intermetallic Y2Al (space group Pnma) was studied in DFT-r2SCAN, where its interband ε2 (0.5 eV) equals 45, its interband ε2 (0.75 eV) equals 38, its interband ε2 (1 eV) equals 36, its interband ε2 (1.25 eV) equals 33, its interband ε2 (1.5 eV) equals 22 and its interband ε2 (2 eV) equals 18.
Within r2SCAN+SOC, TlAcF4 (thallium actinium fluoride) (space group I4_1/amd) is found to have a valence spin splitting of 0.00 meV, a valence spin splitting coefficient α of 0.00 eV Å, a conduction spin splitting of 0.00 meV and a conduction spin splitting coefficient α of 0.00 eV Å.